Simulation summary

[PBEsol on r2SCAN+rVV10 geometries] short-circuited Ru(0001)/Pca2_1-HfO2(111)/Ru(0001) heterostructure, 6 cation planes thick, hcp Ru strained to fit the film, abrupt single-domain model, polarization counted from cubic fluorite, with 1/2 F added for each outermost cation at its top interface (remark: not checked against measurements): difference in average electron barrier height of the two interfaces (polarization up minus down) = -0.24 eV, energy of the up-polarized state relative to the down-polarized state = -0.31 J/m²
[RPBE on r2SCAN+rVV10 geometries] shorted capacitor of polar (Pca21) Hf0.5Zr0.5O2 (001) on Ti-ended TiN(111) and under Ta(110), 8 cation planes thick, ordered alloy, rock-salt TiN and bcc Ta strained to fit the film, abrupt single-domain model, polarization counted from cubic fluorite (remark: not checked against measurements): difference in average electron barrier height of the two interfaces (polarization up minus down) = 0.58 eV, energy of the up-polarized state relative to the down-polarized state = -0.41 J/m²